DFT results

isolated slab with 6 metal-atom layers built from bulk P42/nmc ZrO2 in the (001) orientation, indexed on a 3.6 × 3.6 × 5.2 Å cell, with 1 × (3 O replaced by 2 N) on each face per 26 Å² cell
functional: r2SCAN+rVV10
remark: not checked against measurements; it may have no barrier to the lower form; only metastable
cation interlayer distance d_1,2, counted from the surface and averaged over the two sides of the slab: 2.349 angstrom
cation interlayer distance d_2,3, counted from the surface and averaged over the two sides of the slab: 2.603 angstrom
cation interlayer distance d_3,4, counted from the surface and averaged over the two sides of the slab: 2.599 angstrom